Calculated properties

1. α-quartz SiO₂ [P3₂21, #154], Ge(Si)-Kᵢ pair, charge +1, atom: K with 9 O at 2.42 to 3.22 Å, 3 Si at 2.92 to 3.08 Å and 1 Ge at 3.07 Å, part of the defect: PBEsol ΔSCF on r2SCAN geometries (remark: such values missed their lab check, which had only other elements) K 2p core-level shift with respect to the potassium interstitial in the +1 charge state -0.05 eV